Computed values

α-Al2O3 (space group R-3c), Ag on Al's site, net spin 0 μB at charge +2 and 1 μB at charge +1 | DD-r2SCAN | mass-weighted lattice relaxation ΔQ between the +2 and +1 charge states 1.28 amu^½ Å | maximum displacement of any atom between the q = +2 and q = +1 geometries 0.14 Å
AlN (aluminium nitride), zirconium-zinc pair (Zr_Al–Zn_Al), charge +1, spin 1/2, about Cs symmetry, nucleus: N with 4 Al at 1.89 to 1.90 Å, 2.92 Å from the atom with the most spin | r2SCAN on HSE06 geometries | ¹⁴N nuclear quadrupole coupling constant 0.32 MHz | net spin within the atom's Voronoi cell 0.050 electrons
a bilayer of ZrSSe (Se-Zr-S from the bottom) on ZrSSe (S-Zr-Se from the bottom) in AbC CaB stacking, sites lettered from the bottom, anions in capitals | DFT-LDA (remark: not checked against measurements) | bilayer energy minus that of the AbC AbC stacking sequence 97.58 meV per unit cell | spacing of the atomic planes bounding the van der Waals gap 3.479 Å
isolated Fe adatom on W(211) | transition-state theory on PBEsol (remark: the same calculation in r2SCAN+rVV10 missed its lab check on barriers; the prefactor is assumed, and may be tenfold off) | exchange rate per path with a surface atom at 25 °C 5.7e-20 s⁻¹ | exchange rate per path with a surface atom at 100 °C 1.4e-13 s⁻¹ | exchange rate per path with a surface atom at 250 °C 2.5e-06 s⁻¹ | exchange rate per path with a surface atom at 400 °C 0.027 s⁻¹
a-InZnO (In:Zn = 1:2), O atom (of a hydroxyl; neighbours Zn at 2.11 Å (which has 5 O), Zn at 2.13 Å (4 O), In at 2.32 Å (5 O); H at 0.989 Å; 0.99 Å from the defect) at interstitial H (charge +1; as a hydroxyl; nearest metals Zn at 2.4 Å, Zn at 2.5 Å, Zn at 2.6 Å, In at 2.7 Å and Zn at 3.0 Å), broadened by 1 eV, energy scale aligned to the experimental peak of ZnO | LAK with a full core hole on r2SCAN geometries (remark: not checked against measurements; a learned potential made the glass) | O K-edge σ_abs at peak 1 of 2 1.43 Mb | O K-edge absorption cross section at the 2nd of 2 peaks 0.36 Mb
perovskite BaTiO3 with 1 Ca for Ba and 1 Hf for Ti in 8 formula units, one quasi-random cell, stress-free, space group R3m, pseudocubic axes a ≤ b ≤ c | PBEsol on r2SCAN+rVV10 geometries (remark: this method missed its lab check) | electronic dielectric constant along a 5.68 | electronic dielectric constant ε∞ along b 5.68 | ε^∞_cc 5.68
polar orthorhombic (Pca21) Hf0.5Zr0.5O2 with Y on 12.5% of the cation sites and Mo on 6.25% of the cation sites, zero pressure, single Hf13Zr13Y4Mo2O64 SQS realization, uniform (no nucleation or domain walls) switching via Pbcm with through-plane O displacement past the cations | r2SCAN+rVV10 (remark: this method missed its lab check; real films switch at far lower fields) | intrinsic coercive field for forward switching, from the steepest slope of the energy path 17.0 MV/cm | theoretical intrinsic coercivity from the steepest slope of the polarization-reversal path, backward 17.1 MV/cm
interstitial H in amorphous In-Si-Zn-O with an In:Si:Zn atomic ratio of 3:1:2, independent structural model 1 with 145 atoms | r2SCAN + transition-state theory (remark: a learned potential made the glass; the activation energy is too high, to judge by measurements on In-Ga-Zn oxides) | log10 D (cm²/s) at 100 °C, q = +1 -19.3 | log10 D (cm²/s) at 200 °C, q = +1 -15.5 | log10 D (cm²/s) at 300 °C, q = +1 -13.1 | log10 D (cm²/s) at 400 °C, q = +1 -11.4
hexagonal Co (cobalt metal) (space group P63/mmc), (0001) cleavage with Hf replacing Co atoms at the fracture plane, Hf coverage 4.78 atoms nm⁻² or 1 per 4 primitive 1×1 cells, no net cell charge, cleavage through a 1.98 Å interlayer gap | DFT (PBEsol) | unrelaxed E_sep (opening δ = 2.2 Å) 4.525 J/m^2 | rigid separation energy in the large-separation limit 4.917 J/m^2
a free-standing (-101) film of 8 cation layers cut from monoclinic (P21/c) HfO2, with 3 H2O taken up on each face per 35 Å² cell | r2SCAN+rVV10 (remark: not checked against measurements; sensitive to the arrangement of H; the k-mesh can miss a band edge) | VBM depth below the mean vacuum level of the two faces 6.34 eV | electron affinity E_vac − EC (avg. of both sides) 1.65 eV
sulfur outdiffusion at the molybdenum (111) surface, θ = 1.9 S atoms nm⁻², segregation from the preferred site 2.15–4.3 Å deep to the preferred surface site | rev-vdW-DF2 (remark: not checked against measurements; metastable, as a structure with a displaced host atom lies over 1 eV lower; the saddle leads to a state with a displaced host atom; not the effective barrier, as the route passes a lower minimum that would trap the atom) | saddle-point energy relative to the initial site, ZPE not included 0.62 eV
Si0.5Ge0.5(100), with OH on each dimer's Si and H on its Ge, on alternate sides of the row, band of the O-H stretch of hydrogen-bonded OH bonded to Si (2 modes per cell) at the reacting site after the step O-H* + MoO2Cl2 → O-MoO2Cl* + HCl, 1.2 nm² cell | r2SCAN+rVV10 (remark: one random arrangement of the alloy; the product may have lower forms) | position of the band's lowest-lying mode in the harmonic approximation 3671 cm-1 | maximum harmonic wavenumber among the band's modes 3698 cm-1
amorphous SiO2 film surface carrying 4.1 fluorine atoms per nm², etch step (*O)SiF3 + CF3(g) → *O• + SiF3(CF3)(g) (CF3• breaking the last Si-O back bond, from the Si side; once the site has reacted with 2 HF), initial bond lengths at one Si site: Si–F 1.56, 1.57, 1.57 Å, Si–O 1.60 Å, cell area 1.45 nm² | transition-state theory on r2SCAN+rVV10 (remark: this method missed its lab check on barriers; a lower path may exist; one patch of a glass that a learned potential made; one site of one small amorphous model; semilocal DFT tends to lower or remove radicals' barriers; the products lie above the transition state; the surface is metastable, as it has a lower form) | log10 r (r in s⁻¹ per free site) from the gas phase at 1 Torr, 25 °C -48.3 | log10 r (r in s⁻¹ per free site) from the gas phase at 1 Torr, 250 °C -27.5 | log10 r (r in s⁻¹ per free site) from the gas phase at 1 Torr, 600 °C -16.2 | common logarithm of the elementary-step rate constant in s⁻¹ at 25 °C, referenced to the adsorbed state -41.7 | common logarithm of the elementary-step rate constant in s⁻¹ at 250 °C, referenced to the adsorbed state -19.4 | common logarithm of the elementary-step rate constant in s⁻¹ at 600 °C, referenced to the adsorbed state -7.5
bare (-111) surface of monoclinic ZrO2, etch step *ZrBr + HBr(g) → *ZrBr-Br + H (on 1 O), where Br is shared with Zr (HBr splitting its H-Br bond; once the site has reacted with 1 HBr), periodic surface cell, 1.33 nm² in area | rev-vdW-DF2//r2SCAN+rVV10 (remark: not checked against measurements; a barrierless path may exist; a higher saddle may lie on the way; other bonds change too; the product isn't quite the equation's; the saddle covers only a later part of the step; the saddle covers only part of the step) | reverse activation energy from an intermediate 0.56 eV
cubic CoSi2 (cobalt disilicide) (space group Fm-3m), random distribution of Cl on the Co sublattice, 2.9 defects per 100 lattice sites, i.e. 9% of the Co sublattice, static lattice, directionally averaged | LDA + Kubo-Greenwood on PBEsol geometries (remark: many defects may have changed form on relaxing) | residual resistivity ρ0 77.9 uOhm cm | residual resistivity per unit defect concentration 27 μΩ cm per % of sites
amorphous In-Ga oxide (In:Ga = 1:5), O atom (neighbours Ga at 1.86 Å (which has 4 O), Ga at 1.93 Å (4 O), Ga at 1.94 Å (4 O); 2.1 Å from the defect) at an O vacancy (charge +2; the missing O was bonded to 3 Ga; nearest metals Ga at 2.0 Å, Ga at 2.2 Å, Ga at 2.3 Å, Ga at 3.2 Å and Ga at 3.9 Å), 1 eV broadening, energy scale calibrated to ZnO's measured peak | r2SCAN with a full core hole (remark: not checked against measurements; a learned potential made the glass) | O K-edge σ_abs at peak 1 of 3 1.15 Mb | O K-edge absorption cross section at the 2nd of 3 peaks 0.92 Mb | O K-edge XAS peak height (absolute cross section, 3rd of 3 peaks) 0.40 Mb